1. an O vacancy near the interface of amorphous SiO2 on amorphous InGaZnO4, 2.2 Å into the amorphous InGaZnO4 from interface 2, at a site bonded to 1 Ga + 2 Zn: HSE06 (remark: one site in one model) net magnetic moment (spin only) in charge state +1 1 μB, shortest Zn–Zn internuclear distance across the vacancy with defect charge q = +1 2.65 angstrom, largest atomic Hirshfeld spin population, on Zn, charge state +1 0.33 μB
2. H interstitial (H_i) near the interface, nitrided SiO2 on 4H-SiC polar faces, 3.5 Å into the amorphous SiO2 from interface 1, the Si face, (0001), of 4H-SiC against nitrided SiO2, bonded to 1 C at charge +1, bonded to 1 Si at charge -1: HSE06 (remark: one site in one model; its depth differs with its charge) net magnetic moment (spin only) in charge state +1 0.00 μB, H–C bond length, the shortest bond of the H atom, in charge state +1 1.082 angstrom, IAO partial charge on H (charge state +1) 0.22 e
3. V_O close to the interface in SiO2/Si(001) model 3, 5.6 Å into the amorphous SiO2 from interface 1, at a site bonded to 2 Si: HSE06 (remark: one site in one model) net magnetic moment (spin only) in charge state 0 0.00 μB, shortest Si–Si internuclear distance across the vacancy with defect charge q = 0 2.53 angstrom